Calculated properties

LAK run on Mg4RhNi [I422], neutral O interstitial, 24-atom cell finished: density of electronic states g(E) within roughly 0.4 eV on either side of the Fermi level = 0.404 states/eV per atom
r2SCAN meta-GGA run on intermetallic TiFe₄Au [F-43m], Sc substitutional on Ti (Sc_Ti), sublattice concentration 1/4 (remark: doubtful) finished: density of electronic states g(E) within roughly 0.4 eV on either side of the Fermi level = 0.655 states/eV per atom, electron spin polarization in an energy window around EF = -54.93 %, total spin moment per cell = 35.7 Bohr magnetons, maximum spin magnetic moment on a single atom = 2.618 Bohr magnetons
DFT (PBEsol) run on intermetallic TaZn₂Ga₄ [I4/mmm] finished: density of electronic states g(E) within roughly 0.4 eV on either side of the Fermi level = 0.359 states/eV per atom
WC run on intermetallic CaAgZn₄ [F-43m], Zr substitutional on Ca (Zr_Ca), sublattice concentration 1/4 finished: density of electronic states g(E) within roughly 0.4 eV on either side of the Fermi level = 0.426 states/eV per atom
AM05 run on manganese cobalt tungsten germanide Mn₆Co₆WGe₅ [P-62m], dopants far apart finished: density of electronic states g(E) within roughly 0.4 eV on either side of the Fermi level = 0.905 states/eV per atom, electron spin polarization in an energy window around EF = -17.58 %, maximum spin magnetic moment on a single atom = 2.212 Bohr magnetons
r²SCAN+SOC run on Sc8C3Se4O [R-3m] finished: density of electronic states g(E) within roughly 0.4 eV on either side of the Fermi level = 0.284 states/eV per atom
optB88-vdW run on intermetallic Ca₄Rh₄In₁₅Sn [Amm2] finished: density of electronic states g(E) within roughly 0.4 eV on either side of the Fermi level = 0.270 states/eV per atom
r2SCAN meta-GGA run on strontium palladium antimonide SrPdSb [I4₁md], Na substitutional on Sr (Na_Sr), sublattice concentration 1/10 finished: density of electronic states g(E) within roughly 0.4 eV on either side of the Fermi level = 0.444 states/eV per atom
DFT (PBEsol) run on MnIn₂S₂Se₂ [Cm], Cu substitutional on Mn (Cu_Mn), sublattice concentration 1/4 finished: density of electronic states g(E) within roughly 0.4 eV on either side of the Fermi level = 0.226 states/eV per atom, electron spin polarization in an energy window around EF = 36.75 %, total spin moment per cell = 4.141 Bohr magnetons, maximum spin magnetic moment on a single atom = 3.798 Bohr magnetons
r2SCAN meta-GGA run on lanthanum cobalt nickel silicide La₂Co₃NiSi₄ [P-4m2], neutral missing Co atom (v_Co) (site 3 of 3), 30-atom simulation cell finished: density of electronic states g(E) within roughly 0.4 eV on either side of the Fermi level = 0.616 states/eV per atom, electron spin polarization in an energy window around EF = 16.62 %, total spin moment per cell = 7.397 Bohr magnetons, maximum spin magnetic moment on a single atom = 1.209 Bohr magnetons
rMS-RPBEl run on Mg3Cu8Zn [Cm] finished: density of electronic states g(E) within roughly 0.4 eV on either side of the Fermi level = 0.368 states/eV per atom
AM05 run on Ti₄C₃N [Pm-3m] finished: density of electronic states g(E) within roughly 0.4 eV on either side of the Fermi level = 0.254 states/eV per atom
optB88-vdW run on PtSeTe [P2₁/m], P substitutional on Te (P_Te), dopant: P, 12.5% finished: density of electronic states g(E) within roughly 0.4 eV on either side of the Fermi level = 0.296 states/eV per atom
r2SCAN meta-GGA run on MgRh6SiAs3 [P-6m2], neutral Si-on-As antisite, 33-atom cell finished: density of electronic states g(E) within roughly 0.4 eV on either side of the Fermi level = 0.419 states/eV per atom
HSE06+D3(BJ) run on HfTiSSe₃ [P3m1], Sb substitutional on Se (Sb_Se) (site 6 of 6), sublattice concentration 1/18 finished: density of electronic states g(E) within roughly 0.4 eV on either side of the Fermi level = 0.196 states/eV per atom
DFT (PBEsol) run on intermetallic Ti₂WAl [Fm-3m], Zr substitutional on Ti (Zr_Ti), sublattice concentration 1/16 finished: density of electronic states g(E) within roughly 0.4 eV on either side of the Fermi level = 0.677 states/eV per atom
r2SCAN meta-GGA run on manganese iron germanide Mn₂FeGe [P4/mmm], Cd substitutional on Mn (Cd_Mn), sublattice concentration 1/16 (remark: doubtful: it relaxed to a cell whose proportions differ from the given one's by over 8%) finished: density of electronic states g(E) within roughly 0.4 eV on either side of the Fermi level = 0.603 states/eV per atom, electron spin polarization in an energy window around EF = -16.74 %, total spin moment per cell = 62.87 Bohr magnetons, maximum spin magnetic moment on a single atom = 3.262 Bohr magnetons
r2SCAN meta-GGA run on zirconium titanium niobium nitride Zr₄TiNbN₆ [P3m1], neutral antisite Nb on the Zr sublattice (Nb_Zr) (site 4 of 4), 48-atom simulation cell (remark: doubtful: the cells may differ in a second way, such as a distortion that only some of them made, so their differences needn't come from the stated change) finished: density of electronic states g(E) within roughly 0.4 eV on either side of the Fermi level = 0.351 states/eV per atom
mBEEF run on intermetallic Ir₇Rh [Fm-3m] finished: density of electronic states g(E) within roughly 0.4 eV on either side of the Fermi level = 0.970 states/eV per atom
r²SCAN+D3(BJ)-ATM run on T′-La2CuO4 [I4/mmm], Te substituting for Cu, 1 in 5 (remark: doubtful: the average over energy may be far from the value at the Fermi level itself, and can even change the other way) finished: density of electronic states g(E) within roughly 0.4 eV on either side of the Fermi level = 0.149 states/eV per atom
r2SCAN meta-GGA run on yttrium tetraboride [P4/mbm] finished: density of electronic states g(E) within roughly 0.4 eV on either side of the Fermi level = 0.105 states/eV per atom
DFT (PBEsol) run on Ti4GaC2S [P-6m2], Zn substituting for Ga, 1 in 4 finished: density of electronic states g(E) within roughly 0.4 eV on either side of the Fermi level = 0.378 states/eV per atom
DFT (PBEsol) run on La2Ru3Co [R-3m], neutral La-on-Co antisite, 24-atom cell finished: density of electronic states g(E) within roughly 0.4 eV on either side of the Fermi level = 1.234 states/eV per atom, total spin moment per cell = 0.000 Bohr magnetons, maximum spin magnetic moment on a single atom = 0.000 Bohr magnetons
SOGGA run on intermetallic RhPt₄Al₅ [P4/m] finished: density of electronic states g(E) within roughly 0.4 eV on either side of the Fermi level = 0.369 states/eV per atom